Calculated properties

[HSE06] K2PbSnAs2(11-20) [P3m1, #156], 4.2 Å film: calculated lowest direct band-gap energy E_dir = 1.592 eV
[HSE06] 14H-PbI2: calculated lowest direct band-gap energy E_dir = 2.940 eV [lab value: PbI2 (P-3m1): band gap 2.4 eV (approximate)]
[PBEsol] Al2PAs [I-42d]: calculated lowest direct band-gap energy E_dir = 1.366 eV
[HSE06] KCO2H [Cmcm], (100) surface, 8.8 Å film: calculated lowest direct band-gap energy E_dir = 6.299 eV